Relaxed structures from a DFT study of Zr on Al's site in InAlP2 (P-4m2)

They can include metastable forms and reference structures, such as a clean host or a free molecule. Learned potentials proposed many of the starting structures, and made any amorphous part.

A periodic cell (Al11In12P24Zr, charge +1), relaxed in r2SCAN with forces of up to 0.15 eV/Å left:
48
Lattice="-4.0164 -8.0328 -5.6938 4.0164 -8.0328 5.6938 -8.0328 4.0164 5.6938" pbc="T T T"
Al -6.096 -6.027 -2.842
Zr -2.007 -6.035 -2.835
P -2.025 -12.078 -1.554
P -6.026 -8.033 -1.556
P -6.016 -4.014 -1.564
P -2.007 -8.161 -1.483
P -2.014 -3.905 -1.491
In -8.029 -8.032 -0.003
In -4.061 -8.046 0.039
In -8.028 -4.052 -0.029
In -4.062 -4.008 0.042
P -0.107 -14.058 1.5
P 0 -6.031 1.545
P -7.922 -1.999 1.503
P -4.027 -10.056 1.563
P -0.012 -10.059 1.558
P -8.022 -6.026 1.55
P -4.011 -6.026 1.557
P -3.985 -1.99 1.556
P 0.008 -1.998 1.563
Al -6.036 -10.039 2.844
Al -2.022 -10.033 2.847
Al -10.03 -6.086 2.827
Al -6.019 -6.022 2.848
Al -2.002 -6.019 2.845
Al -5.958 -1.998 2.872
Al -1.993 -2.012 2.856
P -6.028 -12.042 4.142
P -6.02 -8.032 4.136
P -1.999 -8.026 4.13
P 1.989 -8.008 4.137
P -6.01 -4.015 4.14
P -2.001 -4.018 4.138
P -6.024 0.013 4.147
In -8.038 -8 5.65
In -4.005 -7.981 5.662
In -0.008 -8.024 5.696
In -7.982 -4.03 5.718
In -4 -4.01 5.687
In -0.009 -4.017 5.696
In -7.993 0.008 5.728
P -4.028 -6.011 7.246
P -0.043 -6.021 7.239
P -4.016 -2.006 7.235
Al -6.036 -5.97 8.521
Al -2.029 -6.018 8.544
Al -6.02 -2.009 8.521
In -4.029 -4.059 11.348

A periodic cell (Al11In12P24Zr, charge -1, atomic moments summing to 1.1 μB), relaxed in r2SCAN:
48
Lattice="-4.0164 -8.0328 -5.6938 4.0164 -8.0328 5.6938 -8.0328 4.0164 5.6938" pbc="T T T"
Al -6.086 -6.037 -2.881
Al -1.993 -10.082 -2.827
P -2.03 -12.081 -1.576
P -6.011 -4.04 -1.581
P -2.006 -8.191 -1.454
P -6.027 -8.027 -1.546
P -2.008 -3.878 -1.47
In -0.032 -12.052 -0.026
In -4.027 -8.056 0.031
In 0.015 -8.066 0.021
In -8.03 -8.02 0.007
In -7.997 -4.016 -0.021
In -4.025 -3.978 0.016
In 0 -3.97 0.024
P -0.149 -14.063 1.469
P -4.018 -6.015 1.548
P 0.009 -6.019 1.525
P -7.871 -2 1.473
P -4.041 -10.06 1.582
P 0 -10.066 1.557
P -8.025 -6.018 1.556
P -3.971 -1.982 1.577
P 0.03 -1.982 1.575
Al -2.01 -10.054 2.84
Al -1.993 -6.016 2.817
Al -5.964 -1.987 2.848
Al -6.04 -10.05 2.876
Al 1.988 -10.011 2.86
Al -6.017 -6.02 2.851
Zr -10.033 -2.023 2.855
Al -1.971 -1.997 2.855
P -6.022 -8.029 4.147
P -1.992 -8.023 4.098
P 1.981 -8.014 4.115
P -6.014 -4.007 4.141
P -2.002 -4.016 4.129
P -6.036 -12.059 4.16
P -6.028 0.014 4.159
In -3.98 -8.019 5.674
In -0.008 -8.033 5.688
In 3.976 -8.04 5.671
In -4.009 -4.014 5.693
In -0.002 -4.017 5.694
P -4.04 -6.016 7.245
P -0.065 -6.027 7.239
P -4.016 -2.005 7.247
Al -2.046 -6.022 8.549
Al -6.036 -2.014 8.523

A periodic cell (Al11In12P24Zr, atomic moments summing to 0.6 μB), relaxed in r2SCAN with forces of up to 0.12 eV/Å left:
48
Lattice="-4.0164 -8.0328 -5.6938 4.0164 -8.0328 5.6938 -8.0328 4.0164 5.6938" pbc="T T T"
Al -6.12 -6.03 -2.858
Zr -2.015 -6.03 -2.852
P -2.033 -12.086 -1.569
P -6.036 -8.032 -1.552
P -6.031 -4.023 -1.57
P -2.018 -8.191 -1.483
P -2.019 -3.864 -1.49
In -0.025 -12.035 -0.036
In -4.045 -8.052 0.025
In -8.032 -8.026 0.005
In -8.024 -4.032 -0.016
In -4.048 -3.997 0.021
In 0.011 -3.998 0.015
P -0.174 -14.056 1.481
P -0.019 -10.053 1.544
P -4.016 -6.022 1.545
P -0.007 -6.026 1.527
P -7.87 -1.996 1.484
P -4.043 -10.057 1.566
P -8.023 -6.024 1.556
P -3.968 -1.989 1.556
P 0.015 -1.996 1.555
Al -2.025 -10.045 2.838
Al 1.977 -9.98 2.837
Al -10.035 -6.088 2.841
Al -6.016 -6.021 2.848
Al -2.003 -6.019 2.829
Al -1.978 -2.004 2.849
Al -6.044 -10.044 2.858
Al -5.946 -1.994 2.854
P -6.026 -8.032 4.142
P -2.005 -8.027 4.111
P 1.978 -7.999 4.123
P -6.011 -4.012 4.137
P -2.005 -4.017 4.126
P -6.023 0.012 4.149
P -6.041 -12.045 4.154
In -3.997 -7.999 5.67
In -0.014 -8.026 5.688
In 3.98 -8.049 5.665
In -8.012 -4.032 5.699
In -4.005 -4.01 5.689
In -0.011 -4.02 5.692
P -4.044 -6.008 7.244
P -0.076 -6.024 7.238
P -4.022 -2.005 7.241
Al -2.051 -6.018 8.549
Al -6.037 -2.01 8.515

A periodic cell (Al23In24P48Zr, charge +1), relaxed in r2SCAN:
96
Lattice="0 8.0328 11.3876 8.0328 -12.0491 0 8.0328 12.0491 0" pbc="T T T"
In 8.042 -0.003 0.002
In 12.043 -0.002 0.003
In 12.044 4.016 -0.001
P 7.921 -10.043 1.483
P 12.049 -2.008 1.55
P 4.126 2.01 1.489
P 8.057 2.006 1.544
P 12.022 2.008 1.545
P 4.019 6.031 1.55
P 8.033 6.016 1.548
P 12.049 6.018 1.548
P 8.029 -6.019 1.55
P 4.018 -2.022 1.553
P 8.032 -2.006 1.551
P 8.031 10.029 1.552
Al 6.017 -6.024 2.846
Al 10.04 -5.952 2.83
Al 6.029 -2.016 2.848
Al 10.039 -1.99 2.842
Al 6.029 6.027 2.845
Al 10.04 6.002 2.841
Al 6.018 10.035 2.846
Al 10.04 9.964 2.836
Zr 2.004 2.009 2.863
Al 6.089 2.008 2.86
Al 10.038 2.006 2.855
Al 13.99 2.005 2.857
P 6.026 -4.021 4.143
P 10.043 -3.981 4.146
P 6.034 -0.004 4.141
P 10.042 0.003 4.144
P 14.051 -0.004 4.141
P 6.035 4.018 4.141
P 10.042 4.008 4.142
P 14.05 4.015 4.14
P 6.026 8.03 4.14
P 10.042 7.991 4.147
P 2.011 4.145 4.213
P 10.038 11.921 4.214
In 8.032 -4.011 5.691
In 4.068 -0.016 5.732
In 8.043 -0.001 5.7
In 12.042 -0.002 5.699
In 4.07 4.032 5.733
In 8.044 4.013 5.698
In 12.039 4.012 5.697
In 16.016 4.035 5.729
In 4.021 8.04 5.691
In 8.031 8.02 5.692
In 12.052 8.019 5.692
In 7.98 12.031 5.738
P 8.033 -2.01 7.245
P 4.014 2.008 7.246
P 8.03 2.006 7.245
P 12.051 2.005 7.244
P 8.035 6.017 7.244
P 12.043 6.016 7.242
P 4.016 10.039 7.247
P 8.034 14.061 7.245
P 8.024 -6.008 7.256
P 4.026 6.042 7.254
P 8.027 10.017 7.257
P 12.054 10.021 7.251
Al 6.03 -2.014 8.542
Al 10.039 -2.011 8.534
Al 6.025 2.014 8.541
Al 10.04 2.014 8.535
Al 2.008 6.017 8.537
Al 6.035 6.019 8.543
Al 10.039 6.02 8.542
Al 14.042 6.017 8.541
Al 6.016 10.031 8.545
Al 10.04 10.037 8.544
Al 6.021 14.062 8.54
Al 10.039 14.057 8.546
P 6.01 0.001 9.823
P 10.042 -0.001 9.827
P 2.008 4.015 9.835
P 6.025 4.015 9.838
P 10.042 4.013 9.836
P 14.06 4.015 9.837
P 2.008 8.03 9.83
P 6.036 8.024 9.838
P 10.043 8.029 9.833
P 14.044 8.027 9.83
P 6.041 12.049 9.822
P 10.042 12.047 9.829
In 8.021 0.048 11.348
In 4.029 12.099 11.347
In 4.018 4.003 11.384
In 8.035 4.025 11.384
In 12.05 4.025 11.383
In 4.024 7.979 11.356
In 8.039 12.048 11.386
In 8.033 16.052 11.385
In 8.021 20.029 11.352

A periodic cell (Al23In24P48Zr, charge -1, atomic moments summing to 1.1 μB), relaxed in r2SCAN:
96
Lattice="0 8.0328 11.3876 8.0328 -12.0491 0 8.0328 12.0491 0" pbc="T T T"
In 8.032 -4.015 0.002
In 12.056 -4.019 0.001
In 12.052 0.003 0.001
P 7.851 -10.041 1.469
P 12.046 -2.006 1.55
P 4.145 2.008 1.5
P 8.066 2.009 1.538
P 11.999 2.01 1.543
P 4.016 6.033 1.548
P 8.032 6.012 1.539
P 12.05 6.017 1.539
P 8.034 -6.013 1.555
P 4.013 -2.025 1.554
P 8.032 -2.003 1.55
P 8.035 10.022 1.557
Al 6.022 -6.032 2.844
Al 6.021 -2.009 2.848
Al 10.039 -1.977 2.849
Zr 1.968 2.001 2.841
Al 6.077 2.008 2.825
Al 10.032 2.002 2.847
Al 13.981 2.007 2.837
Al 6.023 6.018 2.841
Al 10.039 5.983 2.835
Al 6.024 10.041 2.848
Al 10.046 -5.949 2.859
Al 10.043 9.958 2.865
P 6.025 -4.021 4.14
P 6.035 0.001 4.138
P 14.057 0 4.143
P 6.036 4.012 4.134
P 10.046 3.994 4.139
P 14.055 4.013 4.141
P 6.025 8.028 4.139
P 10.039 7.957 4.144
P 10.042 -3.956 4.154
P 10.045 0.013 4.155
P 2.022 4.171 4.19
P 10.047 11.884 4.204
In 8.045 -7.991 5.696
In 8.031 -4.013 5.7
In 4.027 -0.026 5.707
In 8.03 -0.006 5.699
In 12.06 -0.005 5.701
In 8.036 4.01 5.684
In 12.053 4.013 5.688
In 4.026 4.059 5.702
In 4.02 8.037 5.701
In 8.033 8.018 5.695
In 12.048 8.021 5.692
In 8.035 12.02 5.715
P 4.007 2.017 7.221
P 8.032 2.007 7.245
P 12.048 2.01 7.242
P 8.036 6.006 7.242
P 12.041 6.012 7.243
P 8.036 14.072 7.219
P 8.022 -6.003 7.273
P 8.036 -2.009 7.256
P 4.025 6.047 7.274
P 4.011 10.041 7.256
P 8.021 10.01 7.262
P 12.057 10.016 7.259
Al 6.025 -2.02 8.545
Al 6.006 2.014 8.519
Al 10.041 1.999 8.544
Al 6.037 6.024 8.542
Al 10.038 6.015 8.54
Al 14.042 6.023 8.539
Al 6.022 10.027 8.543
Al 10.038 10.031 8.539
Al 6.039 14.063 8.514
Al 10.037 14.062 8.521
Al 10.04 -2.01 8.559
Al 2.007 6.037 8.556
P 6.01 0.009 9.803
P 10.05 0.001 9.847
P 2.007 4.013 9.832
P 6.029 4.012 9.826
P 10.043 4.01 9.837
P 14.057 4.012 9.823
P 6.045 8.017 9.824
P 10.046 8.023 9.833
P 14.042 8.017 9.823
P 6.044 12.059 9.792
P 10.043 12.052 9.818
P 2.015 8.034 9.854
In 8.01 0.018 11.367
In 4.019 4.017 11.381
In 4.051 8.023 11.386
In 8.036 8.035 11.386
In 16.045 8.011 11.374
In 8.03 12.044 11.37
In 12.05 12.045 11.374
In 4.06 12.053 11.376
In 8.03 16.063 11.384

A periodic cell (Al23In24P48Zr, atomic moments summing to 0.6 μB), relaxed in r2SCAN:
96
Lattice="0 8.0328 11.3876 8.0328 -12.0491 0 8.0328 12.0491 0" pbc="T T T"
In 4.015 -4.018 0
In 8.035 -4.017 0.004
In 12.05 -4.013 0
In 8.039 0.004 0.005
In 12.045 -0.001 0.001
P 7.895 -10.055 1.457
P 12.05 -2.007 1.55
P 4.118 2.024 1.483
P 8.054 2.014 1.545
P 12.017 2.008 1.546
P 4.019 6.032 1.549
P 8.031 6.015 1.543
P 12.049 6.019 1.545
P 8.032 -6.024 1.557
P 4.011 -2.016 1.561
P 8.032 -2.006 1.551
P 8.031 10.027 1.553
Al 6.019 -6.026 2.847
Al 10.045 -5.96 2.845
Al 6.024 -2.011 2.849
Al 10.04 -1.989 2.844
Al 6.065 2.011 2.837
Al 14 2.002 2.842
Al 6.026 6.024 2.845
Al 10.037 5.997 2.838
Al 6.021 10.037 2.849
Zr 1.978 2.011 2.866
Al 10.035 2.003 2.851
Al 10.036 9.973 2.855
P 6.025 -4.02 4.145
P 6.027 0.002 4.137
P 10.04 0.004 4.148
P 14.055 -0.003 4.143
P 6.034 4.016 4.137
P 10.043 4.003 4.138
P 14.06 4.012 4.136
P 6.024 8.029 4.144
P 10.037 7.982 4.146
P 10.045 -3.977 4.151
P 2.039 4.16 4.222
P 10.026 11.908 4.224
In 8.033 -4.015 5.698
In 4.043 -0.015 5.717
In 8.032 -0.001 5.697
In 12.05 0 5.698
In 8.039 4.01 5.69
In 12.048 4.009 5.685
In 16.052 4.044 5.708
In 4.06 4.065 5.734
In 4.02 8.039 5.701
In 8.03 8.018 5.696
In 12.047 8.023 5.693
In 8 12.011 5.741
P 8.033 -2.008 7.249
P 4.014 2.017 7.235
P 8.029 2.007 7.246
P 12.05 2.009 7.242
P 8.034 6.01 7.244
P 12.039 6.009 7.236
P 8.036 14.067 7.23
P 8.023 -6.012 7.263
P 4.033 6.056 7.282
P 4.011 10.045 7.251
P 8.017 10.002 7.272
P 12.052 10.025 7.253
Al 6.025 -2.017 8.541
Al 10.038 -2.008 8.548
Al 6.016 2.015 8.535
Al 10.04 2.008 8.538
Al 2.007 6.026 8.548
Al 10.038 6.017 8.54
Al 14.038 6.015 8.534
Al 6.013 10.028 8.548
Al 10.037 10.034 8.543
Al 6.032 14.069 8.523
Al 10.039 14.061 8.532
Al 6.04 6.028 8.556
P 6.012 0.003 9.816
P 10.05 0.004 9.836
P 2.008 4.014 9.835
P 6.027 4.015 9.84
P 10.042 4.012 9.837
P 14.056 4.014 9.833
P 2.008 8.031 9.839
P 6.038 8.027 9.844
P 10.043 8.025 9.834
P 14.032 8.016 9.814
P 6.051 12.061 9.796
P 10.044 12.051 9.823
In 16.036 7.989 11.348
In 8.02 0.031 11.356
In 4.03 8.006 11.376
In 8.035 12.048 11.375
In 12.047 12.047 11.382
In 4.059 12.081 11.352
In 8.031 16.058 11.385

A periodic cell (Al11In12P24Zr, charge +1), relaxed in HSE06:
48
Lattice="-4.0164 -8.0328 -5.6938 4.0164 -8.0328 5.6938 -8.0328 4.0164 5.6938" pbc="T T T"
Al -6.094 -6.029 -2.838
Zr -2.005 -6.031 -2.838
P -2.022 -12.074 -1.555
P -6.028 -8.034 -1.551
P -6.023 -4.016 -1.559
P -2.009 -8.16 -1.476
P -2.013 -3.899 -1.481
In -8.027 -8.035 0.002
In -4.064 -8.046 0.042
In -8.031 -4.054 -0.03
In -4.065 -4.004 0.043
P -0.114 -14.057 1.488
P -8.024 -6.027 1.547
P 0 -6.028 1.545
P -7.914 -1.999 1.488
P -4.026 -10.057 1.558
P -0.01 -10.054 1.553
P -4.012 -6.023 1.552
P -3.987 -1.99 1.554
P 0.008 -2 1.556
Al -6.034 -10.041 2.845
Al -2.02 -10.036 2.846
Al -10.032 -6.083 2.828
Al -6.019 -6.022 2.847
Al -2.002 -6.019 2.847
Al -5.959 -1.999 2.872
Al -1.992 -2.012 2.856
P -6.029 -12.045 4.142
P -6.023 -8.032 4.137
P -1.998 -8.029 4.131
P 1.99 -8.012 4.14
P -6.011 -4.016 4.142
P -2.004 -4.017 4.14
P -6.02 0.011 4.148
In -8.039 -7.996 5.65
In -4.004 -7.98 5.657
In -0.007 -8.024 5.697
In -7.981 -4.026 5.723
In -4.002 -4.008 5.692
In -0.006 -4.018 5.694
In -7.989 0.006 5.73
P -4.028 -6.012 7.24
P -0.039 -6.02 7.238
P -4.017 -2.006 7.238
Al -6.034 -5.971 8.521
Al -2.027 -6.021 8.541
Al -6.02 -2.011 8.527
In -4.028 -4.059 11.348

A periodic cell (Al11In12P24Zr, charge -1, net moment 2 μB), relaxed in HSE06:
48
Lattice="-4.0164 -8.0328 -5.6938 4.0164 -8.0328 5.6938 -8.0328 4.0164 5.6938" pbc="T T T"
Al -6.085 -6.039 -2.889
P -2.031 -12.08 -1.574
P -6.007 -4.046 -1.58
P -2.005 -8.18 -1.457
P -6.024 -8.024 -1.539
P -2.009 -3.887 -1.473
In -0.034 -12.055 -0.023
In -4.021 -8.059 0.029
In 0.011 -8.07 0.021
In -8.031 -8.018 0.006
In -7.992 -4.012 -0.018
In -4.022 -3.978 0.014
In -0.002 -3.963 0.021
P -0.143 -14.064 1.47
P -4.012 -6.017 1.539
P 0.002 -6.016 1.512
P -7.88 -1.999 1.477
P -4.04 -10.064 1.577
P 0.006 -10.073 1.559
P -8.019 -6.014 1.554
P -3.969 -1.981 1.572
P 0.033 -1.975 1.575
Al -2.008 -10.056 2.843
Al -1.992 -6.013 2.821
Al -5.966 -1.99 2.842
Al -6.041 -10.05 2.872
Al 1.992 -10.013 2.868
Al -10.023 -6.059 2.87
Al -6.011 -6.023 2.852
Zr -10.035 -2.024 2.852
Al -1.97 -1.995 2.858
P -1.994 -8.021 4.104
P 1.981 -8.008 4.116
P -6.021 -4.008 4.143
P -2.006 -4.013 4.14
P -6.03 -12.052 4.169
P -6.025 -8.033 4.155
P -6.03 0.009 4.16
In -3.982 -8.026 5.674
In -0.007 -8.031 5.687
In 3.977 -8.037 5.672
In -4.016 -4.021 5.692
In -0.001 -4.019 5.695
P -4.041 -6.024 7.24
P -0.074 -6.025 7.238
P -4.017 -2.007 7.236
Al -6.039 -2.011 8.517
Al -2.052 -6.019 8.556

A periodic cell (Al11In12P24Zr, net moment 1 μB), relaxed in HSE06:
48
Lattice="-4.0164 -8.0328 -5.6938 4.0164 -8.0328 5.6938 -8.0328 4.0164 5.6938" pbc="T T T"
Al -6.108 -6.03 -2.855
P -2.025 -12.087 -1.558
P -6.023 -4.025 -1.559
P -2.01 -8.189 -1.476
P -6.028 -8.032 -1.545
P -2.007 -3.868 -1.486
In -4.038 -8.052 0.029
In -8.027 -8.03 0.006
In -8.019 -4.03 -0.012
In -4.036 -4 0.023
P -0.158 -14.062 1.485
P -0.01 -10.056 1.545
P -4.011 -6.023 1.544
P -0.001 -6.026 1.528
P -7.868 -1.995 1.488
P -4.033 -10.058 1.563
P -8.02 -6.026 1.551
P -3.962 -1.991 1.554
P 0.022 -1.996 1.557
Al -2.016 -10.046 2.844
Al 1.988 -9.982 2.841
Al -10.028 -6.087 2.847
Al -6.014 -6.023 2.85
Al -1.998 -6.018 2.833
Zr -10.038 -2.016 2.849
Al -6.035 -10.046 2.859
Al -5.941 -1.995 2.856
Al -1.974 -2.005 2.855
P -6.023 -8.034 4.149
P -1.997 -8.025 4.119
P 1.986 -8.001 4.133
P -6.008 -4.013 4.144
P -2.003 -4.018 4.137
P -6.032 -12.047 4.159
P -6.019 0.01 4.155
In 3.991 -8.052 5.669
In -8.049 -8.024 5.665
In -3.993 -8.004 5.67
In -0.008 -8.027 5.692
In -8.005 -4.033 5.707
In -4.004 -4.01 5.692
In -0.006 -4.021 5.695
In -8.014 0.019 5.716
P -4.037 -6.013 7.238
P -0.067 -6.024 7.239
P -4.015 -2.006 7.241
Al -2.046 -6.02 8.55
Al -6.029 -2.011 8.521

A periodic cell (Al11In12P24Zr, charge +1), relaxed in DD-RSH-CAM:
48
Lattice="-4.0164 -8.0328 -5.6938 4.0164 -8.0328 5.6938 -8.0328 4.0164 5.6938" pbc="T T T"
Al -6.096 -6.028 -2.842
Zr -2.008 -6.036 -2.834
P -2.025 -12.078 -1.56
P -6.026 -8.033 -1.561
P -6.016 -4.014 -1.57
P -2.007 -8.162 -1.489
P -2.014 -3.906 -1.497
In -8.028 -8.031 -0.002
In -4.06 -8.045 0.04
In -8.027 -4.052 -0.028
In -4.061 -4.008 0.044
P -0.108 -14.058 1.504
P -0.001 -6.03 1.549
P -7.923 -1.998 1.506
P -4.028 -10.055 1.567
P -0.013 -10.058 1.561
P -8.023 -6.026 1.554
P -4.012 -6.026 1.561
P -3.986 -1.989 1.56
P 0.007 -1.997 1.567
Al -6.037 -10.04 2.845
Al -2.022 -10.033 2.847
Al -10.03 -6.086 2.828
Al -6.019 -6.022 2.849
Al -2.002 -6.019 2.845
Al -5.959 -1.999 2.873
Al -1.993 -2.013 2.857
P -6.028 -12.042 4.136
P -6.02 -8.032 4.131
P -1.999 -8.027 4.125
P 1.989 -8.008 4.131
P -6.01 -4.016 4.134
P -2.001 -4.018 4.132
P -6.024 0.013 4.141
In -8.037 -8 5.651
In -4.004 -7.98 5.663
In -0.007 -8.024 5.697
In -7.981 -4.03 5.719
In -3.999 -4.009 5.689
In -0.008 -4.016 5.697
In -7.992 0.009 5.729
P -4.029 -6.01 7.25
P -0.044 -6.02 7.243
P -4.017 -2.005 7.239
Al -6.036 -5.971 8.522
Al -2.029 -6.019 8.544
Al -6.02 -2.01 8.522
In -4.028 -4.058 11.349

A periodic cell (Al11In12P24Zr, charge -1, net moment 2 μB), relaxed in DD-RSH-CAM:
48
Lattice="-4.0164 -8.0328 -5.6938 4.0164 -8.0328 5.6938 -8.0328 4.0164 5.6938" pbc="T T T"
Al -6.087 -6.039 -2.889
P -2.03 -12.081 -1.58
P -6.007 -4.047 -1.586
P -2.005 -8.179 -1.465
P -6.024 -8.023 -1.545
P -2.009 -3.888 -1.481
In -0.033 -12.055 -0.023
In -4.021 -8.059 0.029
In 0.011 -8.071 0.02
In -8.031 -8.018 0.006
In -7.991 -4.011 -0.017
In -4.022 -3.978 0.014
In -0.003 -3.963 0.02
P -0.142 -14.064 1.478
P -4.012 -6.016 1.544
P 0.002 -6.016 1.516
P -7.88 -1.998 1.485
P -4.04 -10.063 1.584
P 0.005 -10.073 1.565
P -8.019 -6.013 1.559
P -3.967 -1.982 1.577
P 0.033 -1.975 1.581
Al -2.008 -10.056 2.844
Al -1.992 -6.013 2.821
Al -5.964 -1.99 2.842
Al -6.042 -10.05 2.872
Al 1.992 -10.011 2.869
Al -10.023 -6.061 2.871
Al -6.011 -6.023 2.853
Zr -10.035 -2.024 2.851
Al -1.969 -1.995 2.858
P -6.024 -8.032 4.149
P -1.994 -8.021 4.098
P 1.982 -8.007 4.111
P -6.021 -4.008 4.137
P -2.005 -4.013 4.134
P -6.03 -12.052 4.164
P -6.03 0.01 4.155
In -3.982 -8.025 5.674
In -0.008 -8.031 5.687
In 3.978 -8.037 5.672
In -4.016 -4.021 5.692
In -0.001 -4.019 5.695
P -4.042 -6.024 7.246
P -0.076 -6.026 7.243
P -4.018 -2.007 7.242
Al -6.04 -2.011 8.517
Al -2.053 -6.019 8.557

A periodic cell (Al11In12P24Zr, net moment 1 μB), relaxed in DD-RSH-CAM:
48
Lattice="-4.0164 -8.0328 -5.6938 4.0164 -8.0328 5.6938 -8.0328 4.0164 5.6938" pbc="T T T"
Al -6.11 -6.031 -2.855
Zr -2.006 -6.034 -2.845
P -2.025 -12.087 -1.564
P -6.027 -8.032 -1.551
P -6.023 -4.025 -1.565
P -2.009 -8.189 -1.484
P -2.008 -3.869 -1.495
In -4.037 -8.051 0.029
In -8.027 -8.03 0.006
In -8.018 -4.028 -0.012
In -4.036 -4 0.023
P -0.158 -14.062 1.494
P -0.001 -6.027 1.534
P -7.869 -1.995 1.497
P -4.033 -10.058 1.569
P -0.011 -10.057 1.551
P -8.02 -6.025 1.556
P -4.011 -6.022 1.55
P -3.961 -1.992 1.559
P 0.022 -1.996 1.562
Al -2.017 -10.045 2.845
Al 1.987 -9.98 2.841
Al -10.028 -6.088 2.847
Al -1.997 -6.018 2.833
Al -6.036 -10.046 2.859
Al -6.014 -6.023 2.85
Al -5.939 -1.995 2.857
Al -1.973 -2.005 2.855
P -6.022 -8.034 4.142
P -1.997 -8.025 4.114
P 1.987 -8 4.128
P -6.008 -4.013 4.138
P -2.002 -4.018 4.131
P -6.02 0.011 4.15
P -6.031 -12.047 4.153
In 3.992 -8.051 5.669
In -8.049 -8.024 5.665
In -3.993 -8.005 5.67
In -0.008 -8.027 5.692
In -8.005 -4.034 5.706
In -4.003 -4.011 5.692
In -0.005 -4.02 5.695
In -8.015 0.019 5.715
P -4.038 -6.013 7.244
P -0.069 -6.024 7.244
P -4.015 -2.006 7.246
Al -6.029 -2.011 8.521
Al -2.047 -6.02 8.55
